Simulation summary

## magnesium oxide (MgO), sodium at the magnesium position, charge 0, spin 1/2, about Cs symmetry, nucleus: Mg with 6 O at 2.02 to 2.13 Å, 2.13 Å from the atom with the most spin
HSE06 hybrid DFT results
remark: HSE06, which gave the structure, may spread the hole too far; its structure isn't quite that of the measured centre; the isotropic part lacks core polarization
magnesium-25 hyperfine interaction along the principal axis of weakest coupling: 5.75 MHz
principal value of A(²⁵Mg) with the second-largest magnitude: 7.73 MHz
largest-magnitude principal value of the ²⁵Mg hyperfine tensor: 7.73 MHz

## zinc blende boron nitride, pair made of magnesium at the boron position and the boron vacancy, charge -1, spin 1/2, about C1 symmetry, nucleus: Mg with 4 N at 1.86 to 1.97 Å, part of the defect, 2.81 Å from the atom with the most spin
HSE06 hybrid DFT results
remark: the ground state is unsure; the isotropic part lacks core polarization
magnesium-25 hyperfine interaction along the principal axis of weakest coupling: 0.12 MHz
principal value of A(²⁵Mg) with the second-largest magnitude: -0.18 MHz
largest-magnitude principal value of the ²⁵Mg hyperfine tensor: 0.23 MHz